Within rev-vdW-DF2, (CH3)2NNH2 on the hfac-covered Ru(0001) surface (1.3 hfac nm⁻²) (1.59 nm² cell, hfac: hexafluoroacetylacetonate) (remark: this method missed its lab check on clean surfaces) is found to have an energy of adsorption (negative = exothermic) of -2.47 eV.
Within RPBE//rev-vdW-DF2, NO adsorbed on Ir(111) precovered with 2.9 CH2CHCH2 per nm² (1.03 nm² cell) (remark: the same calculation in rev-vdW-DF2 missed its lab check on clean surfaces) is found to have an energy of adsorption (negative = exothermic) of -1.42 eV and an adsorption energy penalty vs. the clean surface (positive = weaker binding) of 0.12 eV.
Within RPBE//rev-vdW-DF2, SiCl4 adsorbed on Co/Si-terminated CoSi(100) precovered with 1.9 (EtCp) per nm² (1.56 nm² cell) (remark: the same calculation in rev-vdW-DF2 missed its lab check on clean surfaces) is found to have an energy of adsorption (negative = exothermic) of 0.55 eV.
Within r²SCAN+rVV10//rev-vdW-DF2, N2H4 adsorbed on Mo(110) precovered with 12.5 CO per nm² (1.12 nm² cell) (remark: the same calculation in rev-vdW-DF2 missed its lab check on clean surfaces) is found to have an energy of adsorption (negative = exothermic) of -2.14 eV and an adsorption energy penalty vs. the clean surface (positive = weaker binding) of -0.26 eV.
Within r²SCAN+rVV10//rev-vdW-DF2, Ni(PF3)4 adsorbed on (111)-oriented, Ni/Si-terminated NiSi after predeposition of 7.8 Ni atoms per nm² (A = 1.54 nm²) (remark: the same calculation in rev-vdW-DF2 missed its lab check on clean surfaces; an adsorbed state may be short-lived) is found to have an energy of adsorption (negative = exothermic) of -1.04 eV.
Within RPBE-D3//r²SCAN+rVV10, H2 on a GaN(0001) slab with NH2 on three out of four top Ga atoms and NH3 on the others (molecular adsorption, coverage 0.95 nm⁻²) (remark: not checked against measurements; the slab has an unscreened polarization field) is found to have an adsorption energy, defined as E(adsorbate/surface) − E(surface) − E(free adsorbate) of -0.07 eV.
CH3CH2OH adsorbed on a (111) rhodium surface already carrying 1.9 acetylacetonate groups per square nanometer (1.57 nm² cell, acac: acetylacetonate) was studied in rev-vdW-DF2 (remark: this method missed its lab check on clean surfaces), where its energy of adsorption (negative = exothermic) equals -0.91 eV.
Within rev-vdW-DF2//r²SCAN+rVV10, SiMe3Cl adsorbed on Ge(110), with one H on each top Ge atom (molecular adsorption, coverage 0.74 nm⁻²) (remark: not checked against measurements) is found to have an adsorption energy, defined as E(adsorbate/surface) − E(surface) − E(free adsorbate) of -0.29 eV.
SiH4 on the Si-terminated RhSi(011) surface (MnP type, axes b < a < c) with a precoverage of 10.1 F per nm² (A = 1.58 nm²) was studied in rev-vdW-DF2 (remark: this method missed its lab check on clean surfaces; the surface itself rearranges; the layer rearranges into a lower form than its reference; an adsorbed state may be short-lived; it may split as it lands; may include a further rebuilding of the surface), where its energy of adsorption (negative = exothermic) equals -0.55 eV.
trisilylamine adsorbed on amorphous HfO2 with 6.7 F per nm² (molecular adsorption, coverage 0.84 nm⁻²) was studied in HSE06-D3//r²SCAN+rVV10 (remark: not checked against measurements; one small patch, and a learned potential made the glass; the surface is metastable, as it has a lower form), where its adsorption energy, defined as E(adsorbate/surface) − E(surface) − E(free adsorbate) equals -1.31 eV.
MgCp2 adsorbed on bare Cu2O(111) (coverage 0.81 per nm², intact) was studied in RPBE-D3//r²SCAN+rVV10 (remark: not checked against measurements; partly dissociated, with a bond stretched by over 18%; a bond of the surface opens), where its adsorption energy, defined as E(adsorbate/surface) − E(surface) − E(free adsorbate) equals -3.12 eV.
Within optB88-vdW//rev-vdW-DF2, AlH2F(ads) on RuAl(110) with Al/Ru termination (remark: the same calculation in rev-vdW-DF2 missed its lab check) is found to have an energy of adsorption (negative = exothermic) of -3.59 eV and a formation energy (reference species: Al(s), HF(g), H2(g)) of -4.27 eV.
SiH(NMe2)3 adsorbed on fluorinated anatase TiO2(101), with 5.2 terminal F and 5.2 bridging F per nm² (molecular adsorption, coverage 0.86 nm⁻²) was studied in rev-vdW-DF2//r²SCAN+rVV10 (remark: not checked against measurements; the gap nearly closes, so it's sensitive to the cell and method; at best metastable, as a reacted form is lower in r2SCAN+rVV10), where its adsorption energy, defined as E(adsorbate/surface) − E(surface) − E(free adsorbate) equals -1.01 eV.
Al(CH3)2Cl adsorbed on (111)-oriented, Al/Sc-terminated Al3Sc after predeposition of 16.4 Al atoms per nm² (A = 1.16 nm²) was studied in r²SCAN+rVV10//rev-vdW-DF2 (remark: the same calculation in rev-vdW-DF2 missed its lab check on clean surfaces; the surface itself rearranges; an adsorbed state may be short-lived), where its energy of adsorption (negative = exothermic) equals -1.38 eV.
Within rev-vdW-DF2, cyclo[CH2CH2CH2CH2CHCH] adsorbed on a Mo/Si-terminated tetragonal MoSi2(110) slab (remark: this method missed its lab check) is found to have an energy of adsorption (negative = exothermic) of -1.35 eV and a ΔE_f [CH4(g)/H2(g) reference] of 3.87 eV.
Within ωB97M-V//r²SCAN+rVV10, B2H6 adsorbate on F-modified α-cristobalite SiO2(101) (F: 4.9 nm⁻²) (molecular adsorption, coverage 0.61 nm⁻²) (remark: not checked against measurements) is found to have an adsorption energy, defined as E(adsorbate/surface) − E(surface) − E(free adsorbate) of -0.27 eV.
Cl* on Si-terminated CoSi2(111) with I preadsorbed at a coverage of 6.3 nm⁻² (A = 1.12 nm²) was studied in optB88-vdW//rev-vdW-DF2 (remark: the same calculation in rev-vdW-DF2 missed its lab check on clean surfaces; the layer has a lower arrangement that the search missed), where its energy of adsorption (negative = exothermic) equals -3.06 eV and its adsorption energy penalty vs. the clean surface (positive = weaker binding) equals 0.10 eV.